Q: What does optB88-vdW//rev-vdW-DF2 give for CH3CCH adspecies on the Al termination of NiAl(100) (remark: the same calculation in rev-vdW-DF2 missed its lab check on binding energies)?
A: The harmonic Gibbs free energy of adsorption at 10 Pa and 200 °C is -1.64 eV, the harmonic Gibbs free energy of adsorption at 10 Pa and 300 °C is -1.36 eV and the harmonic Gibbs free energy of adsorption at 10 Pa and 400 °C is -1.10 eV.

Task: estimate the rev-vdW-DF2 result for Al(dmap)I2 adsorbed on Al-terminated Ni2Al3(10-11) (dmap: 1-dimethylamino-2-propoxide) (remark: this method missed its lab check on binding energies; some starts fell apart, so it may be short-lived).
Answer: harmonic Gibbs free energy of adsorption at 10 Pa and 200 °C -0.64 eV, harmonic Gibbs free energy of adsorption at 10 Pa and 300 °C -0.35 eV and harmonic Gibbs free energy of adsorption at 10 Pa and 400 °C -0.06 eV

Q: What does RPBE//rev-vdW-DF2 give for AlBr2I adsorbed on Al-terminated D023-ZrAl3(110) (remark: the same calculation in rev-vdW-DF2 missed its lab check on binding energies)?
A: The harmonic Gibbs free energy of adsorption at 10 Pa and 200 °C is -0.16 eV, the harmonic Gibbs free energy of adsorption at 10 Pa and 300 °C is 0.11 eV and the harmonic Gibbs free energy of adsorption at 10 Pa and 400 °C is 0.37 eV.